Simulation summary

Q: What does LDA give for Cd2HgSnTe4 (P1)?
A: The hole effective mass (harmonic mean over directions) is 0.360 m_0.

Task: estimate the SCAN+rVV10 result for ZnCuAs (P63mc, No. 186) ((11-20) biaxial strain, ε = -1.5%).
Answer: density of states within about 0.2 eV of the Fermi energy 0.062 states/eV per atom

Task: estimate the PBEsol result for ordered Si0.2Ge0.8 (R-3m, No. 166) ((11-20) biaxial strain, ε = -2%).
Answer: E(ε) − E(0) 9.973 meV atom⁻¹ and mean biaxial stress (tension positive) -3.486 GPa

Q: What does SevenNet-l3i5 (machine-learned potential) give for VIr7 (P-6m2)?
A: The GH is 113.9 GPa, the Hill-averaged Young's modulus is 304.8 GPa, the single-crystal elastic constant C11 is 481.7 GPa, the single-crystal elastic constant C12 is 239.3 GPa, the single-crystal elastic constant C13 is 219.1 GPa and the single-crystal elastic constant C33 is 498.3 GPa.

Task: estimate the PBEsol+DMFT result for Ti6C3S2 (C2/m, No. 12) ((100) biaxial strain, ε = +2%).
Answer: largest screened d-shell local moment in the paramagnetic phase 0.093 μB, max. d-shell μ_inst 1.561 μB and quasiparticle mass renormalization 1.143

Q: What does PET-MAD-S 1.6 (machine-learned potential) give for AlPd3 (I4/mmm, No. 139) (remark: without LO-TO splitting)?
A: The ω_max(Γ) is 240 cm-1.

Q: What does LAK give for CsSrH3 (Pm-3m)?
A: The calculated smallest valence-to-conduction band gap at the same k-point is 3.340 eV.

Task: estimate the GW (G0W0 from r2SCAN) result for ordered Sr0.5Ca0.5S2 (C2/m, No. 12).
Answer: calculated energy band gap 2.37 eV